Ti₂CrIr (P4/mmm)
functional: r²SCAN
a: 4.338 Å
unit cell dimension c: 3.022 Å

Ga₂AlAs₂Sb (Pm), neutral As-site vacancy (VAs) (site 4 of 4), 24-atom host supercell, chemical potentials taken from the elemental phases
functional: optPBE-vdW
defect formation enthalpy ΔHf: 3.07 eV

Ca₂Pd₃Sb₂ (C2/m)
functional: r²SCAN+SOC
remark: doubtful: it includes the strain energy of another functional's geometry
formation energy: -0.82 eV per atom

(0001)-oriented americium(III) chloride surface (P6₃/m), 8.2 Å slab
functional: HSE06
remark: doubtful
calculated energy band gap: 2.22 eV

Cd₂Sn₂AsP₃ (Fmm2)
functional: SevenNet-0 (machine-learned potential)
B0: 53 GPa

(110)-oriented Sc₂GaTe surface (Cmcm), 8.0 Å slab
functional: r²SCAN
work function Φ: 3.11 eV

(112̄0)-oriented YAgS₂ surface (P3m1), 6.0 Å slab
functional: vdW-DF3-opt1
calculated direct band gap: 2.100 eV

copper germanate (C2/m), 2D slab, 1-layer
functional: r²SCAN+D3(BJ)
remark: not the ground state
E_vac − E_CBM: 5.66 eV

(101)-oriented Hf₅Fe₄Cu surface (P4/mmm), 9.1 Å slab
functional: r²SCAN
mean density of states in a window of roughly ±0.2 eV centred on EF: 0.612 states/eV per atom

alpha-anhydrous zinc sulfate
functional: PBEsol
calculated maximum bandgap in the neighbourhood of the Fermi energy: 3.997 eV
calculated E_gap (HOMO-LUMO): 3.997 eV

CdHgS2 (R-3m), (10-10) surface, 7.1 Å film
functional: SG4
calculated direct band gap: 0.370 eV

Sr2AgBi (Fm-3m)
functional: PBEsol+D3(BJ)
wavenumber of the lowest-lying optical phonon at the Brillouin zone centre (negative if imaginary): 69.77 cm⁻¹

MnPdO₄, Cl atom occupying an O lattice site (ClO) (next to 2 Mn and 1 Pd) in a sheet, site fraction 1/24
functional: HSEsol
remark: not the ground state
calculated maximum bandgap in the neighbourhood of the Fermi energy: 1.730 eV
calculated E_gap (HOMO-LUMO): 1.091 eV
net spin magnetic moment per cell: 17 Bohr magnetons
largest atomic spin magnetic moment: 2.837 Bohr magnetons

(010)-oriented BaZnGa surface (Pnma), 7.3 Å slab
functional: vdW-DF-cx
work function Φ: 2.11 eV

Cu2HPS4 (P1)
functional: SG4
cell volume per atom: 16.1 A^3/atom

VB2F8 (C2/m), O substituting for F (site 3 of 3), 6.25% O
functional: HSE06+D3(BJ)
remark: doubtful
calculated maximum bandgap in the neighbourhood of the Fermi energy: 2.595 eV